First-principles data

r²SCAN on HSE06 geometries gives titanium on the lanthanum site (Ti_La) in A-type La2O3 (charge +2, spin 1/2, about Cs symmetry, nucleus: Ti with 4 O at 1.82 to 1.84 Å, part of the defect, 3.32 Å from the atom with the most spin) (remark: transition-metal guests' couplings missed their lab check; in a test radical the isotropic part was over 25% off the all-electron value) a ⁴⁷Ti isotropic hyperfine coupling constant of 0.66 MHz and an A_dip(⁴⁷Ti) (A∥ = A_iso + 2A_dip) of -0.14 MHz.

PBEsol on HSE06 geometries gives the titanium-phosphorus pair (Ti_Hf–P_Si) in hafnon (HfSiO4) (charge -1, spin 1, about Cs symmetry, nucleus: Ti with 7 O at 2.13 to 2.46 Å, part of the defect and with the most spin) (remark: transition-metal guests' couplings missed their lab check; much of the isotropic part may be the PAW potential's error; the orbital term is left out, and may be large) a ⁴⁷Ti isotropic hyperfine coupling constant of 33.5 MHz.

r²SCAN on HSE06 geometries gives the yttrium-titanium pair (Y_Al–Ti_Al) in wurtzite AlN (space group #186) (charge -1, spin 1, about Cs symmetry, nucleus: Ti with 5 N at 2.04 to 2.69 Å, part of the defect and with the most spin) (remark: transition-metal guests' couplings missed their lab check; much of the isotropic part may be the PAW potential's error; the orbital term is left out, and may be large; in a test radical the isotropic part was over 25% off the all-electron value) a ⁴⁷Ti isotropic hyperfine coupling constant of 14.7 MHz.

PBEsol on HSE06 geometries gives Ti on Hf's site next to interstitial H in HfO2 (space group Pca21) (charge -3, spin 1, about C1 symmetry, nucleus: Ti with 7 O at 2.18 to 2.41 Å, part of the defect and with the most spin) (remark: transition-metal guests' couplings missed their lab check; much of the isotropic part may be the PAW potential's error; the electron may be partly the host's own; the orbital term is left out, and may be large) a ⁴⁷Ti isotropic hyperfine coupling constant of 29.8 MHz.

HSE06 predicts that tungsten on the titanium site (W_Ti) in antiferrodistortive SrTiO3 (charge +1, spin 1/2, about C1 symmetry, nucleus: Ti with 6 O at 1.89 to 2.00 Å, 3.92 Å from the atom with the most spin) (remark: hardly checked against measurements for such a metal; much of the isotropic part may be the PAW potential's error; some of the distortion may be the host's own; the orbital term is left out, and may be large) has a ⁴⁷Ti isotropic hyperfine coupling constant of 3.98 MHz.

DD-PBE0 on HSE06 geometries gives the titanium-carbon pair (Ti_Si–C_Si) in β-Si3N4 (charge -1, spin 1/2, about Cs symmetry, nucleus: Ti with 5 N at 1.93 to 2.42 Å, part of the defect and with the most spin) (remark: transition-metal guests' couplings missed their lab check; much of the isotropic part may be the PAW potential's error; the orbital term is left out, and may be large) a ⁴⁷Ti isotropic hyperfine coupling constant of 37.8 MHz.

HSE06 predicts that rhenium on the titanium site (Re_Ti) in rutile TiO2 (charge 0, spin 3/2, about D2h symmetry, nucleus: Ti with 6 O at 1.93 to 1.99 Å, 3.58 Å from the atom with the most spin, mean of 4 alike) (remark: hardly checked against measurements for such a metal; much of the isotropic part may be the PAW potential's error; the orbital term is left out, and may be large) has a ⁴⁷Ti isotropic hyperfine coupling constant of -0.23 MHz.

r²SCAN on HSE06 geometries gives Ti on Mg's site next to a vacancy of Mg in MgO (space group Fm-3m) (charge -2, spin 1, about C2v symmetry, nucleus: Ti with 6 O at 2.09 to 2.21 Å, part of the defect and with the most spin) (remark: transition-metal guests' couplings missed their lab check; much of the isotropic part may be the PAW potential's error; the orbital term is left out, and may be large; in a test radical the isotropic part was over 25% off the all-electron value) a ⁴⁷Ti isotropic hyperfine coupling constant of 23.9 MHz.

DD-PBE0 on HSE06 geometries gives titanium on the gallium site (Ti_Ga) in cubic GaAs (charge -1, spin 1, about Td symmetry, nucleus: Ti with 4 As at 2.54 Å, part of the defect and with the most spin) (remark: transition-metal guests' couplings missed their lab check; much of the isotropic part may be the PAW potential's error; the orbital term is left out, and may be large) a ⁴⁷Ti isotropic hyperfine coupling constant of 17.5 MHz.

PBEsol on HSE06 geometries gives the titanium-silicon pair (Ti_Si–Si_C) in 4H-SiC (space group #186) (4H polytype, charge -1, spin 1/2, on the quasi-cubic site of C and the quasi-cubic site of Si, about Cs symmetry, nucleus: Ti with 4 C at 1.98 to 2.36 Å and 3 Si at 2.35 to 2.64 Å, part of the defect and with the most spin) (remark: transition-metal guests' couplings missed their lab check; much of the isotropic part may be the PAW potential's error; the orbital term is left out, and may be large) a ⁴⁷Ti isotropic hyperfine coupling constant of 12.2 MHz.

PBEsol on HSE06 geometries gives titanium on the germanium site (Ti_Ge) in alpha-quartz GeO2 (charge +1, spin 1/2, about C1 symmetry, nucleus: Ti with 4 O at 1.76 to 1.99 Å, part of the defect, 1.99 Å from the atom with the most spin) (remark: transition-metal guests' couplings missed their lab check; a lower, rearranged state exists; much of the isotropic part may be the PAW potential's error; the orbital term is left out, and may be large) a ⁴⁷Ti isotropic hyperfine coupling constant of 4.50 MHz.